Calculated properties

V2MoSe6 [C2/m], sheet, 2 layers; r²SCAN (remark: doubtful); density of states within about 0.2 eV of the Fermi level 0.294 states/eV per atom
Ag8Ge(100) surface [I4/mmm, no. 139], t_film = 12.9 Å; LDA; density of states within about 0.2 eV of the Fermi level 0.283 states/eV per atom
BaScAu [P4/nmm], (100) surface, 12.0 Å film; r2SCAN+SOC; density of states within about 0.2 eV of the Fermi level 1.235 states/eV per atom
Ba3Sr2Ca [Cmmm, no. 65]; SG4; density of states within about 0.2 eV of the Fermi level 1.393 states/eV per atom
AgAuSn(110) surface [F-43m, no. 216], t_film = 6.8 Å; r²SCAN; density of states within about 0.2 eV of the Fermi level 0.432 states/eV per atom
Co2PtNi3Al6 [P2/m], (100) surface, 12.2 Å film; r2SCAN+rVV10; density of states within about 0.2 eV of the Fermi level 0.384 states/eV per atom; spin polarisation near the Fermi level -9.30 %; largest spin moment on one atom 1.318 μB
SrCa2Ga2 [I4/mmm, no. 139]; HSEsol; density of states within about 0.2 eV of the Fermi level 0.626 states/eV per atom
Ir2Si(311) surface [Fm-3m, no. 225], t_film = 11.8 Å; HSEsol; density of states within about 0.2 eV of the Fermi level 0.486 states/eV per atom
RuIr2Co2, thin film exposing the (0001) face, roughly 10 angstroms thick, using the ordered phase's crystallographic axes, outermost iridium atoms replaced by copper; LDA; density of states within about 0.2 eV of the Fermi level 1.110 states/eV per atom; spin polarisation near the Fermi level -34.67 %; largest spin moment on one atom 1.011 μB
GdCu2Ge2 [I4/mmm]; GGA-PBEsol; density of states within about 0.2 eV of the Fermi level 0.273 states/eV per atom; spin polarisation near the Fermi level -11.39 %; shear modulus (Hill average) 62.04 GPa; Young's modulus (Hill average) 157.0 GPa; elastic constant C11 191.7 GPa; elastic constant C12 54.35 GPa
IrGe2 [Fm-3m]; r2SCAN+SOC; density of states within about 0.2 eV of the Fermi level 0.425 states/eV per atom; mean Fermi velocity 6.417 10⁵ m/s
VPd3(111) surface [Pm-3m, no. 221], t_film = 6.6 Å; GGA-PBEsol (remark: doubtful: the cells may be in different spin or electronic states, so their differences needn't come from the stated change); density of states within about 0.2 eV of the Fermi level 1.141 states/eV per atom; spin polarisation near the Fermi level 25.18 %; largest spin moment on one atom 1.600 μB
In3Te2, thin film exposing the (11-20) face, ≈9-Å-thick layer; GGA-PBEsol; density of states within about 0.2 eV of the Fermi level 0.386 states/eV per atom
Zr2TiCu, thin film exposing the (110) face, ~11 Å thick, outermost Cu replaced by Au; r²SCAN; density of states within about 0.2 eV of the Fermi level 1.053 states/eV per atom
Au3SnSb2 [I4/mmm, no. 139]; GGA-PBEsol; density of states within about 0.2 eV of the Fermi level 0.423 states/eV per atom
ordered Mg2.5Zn0.5Ag2(110) surface [P4/mmm, no. 123], t_film = 9.4 Å; r²SCAN; density of states within about 0.2 eV of the Fermi level 0.332 states/eV per atom
PtGe2, (110) film, about 11 Å thick; rMS-RPBEl; density of states within about 0.2 eV of the Fermi level 0.363 states/eV per atom
Nb5W2(100) surface [I4/mmm, no. 139], t_film = 8.0 Å; HSE06; density of states within about 0.2 eV of the Fermi level 0.677 states/eV per atom
Pd2Au6Al [C2/m, no. 12]; r2SCAN+SOC; density of states within about 0.2 eV of the Fermi level 0.308 states/eV per atom
BaCu4As2 [R-3m], (10-10) surface, 4.8 Å film; HSE06; density of states within about 0.2 eV of the Fermi level 0.439 states/eV per atom
Ir5Pt(100) surface [Cmmm, no. 65], t_film = 7.7 Å; MS-B86bl (remark: doubtful); density of states within about 0.2 eV of the Fermi level 1.362 states/eV per atom
CaAg3Ga3(010) surface [P2_1/m, no. 11], t_film = 8.7 Å; r²SCAN (remark: doubtful); density of states within about 0.2 eV of the Fermi level 0.399 states/eV per atom
Ba3Al2GeSi, thin film exposing the (100) face, ~11 Å thick, indexed on the ordered crystal's axes; HSE06; density of states within about 0.2 eV of the Fermi level 0.685 states/eV per atom
Pd6NiAl2(001) surface [Fmmm, no. 69], t_film = 12.0 Å; SOGGA; density of states within about 0.2 eV of the Fermi level 0.683 states/eV per atom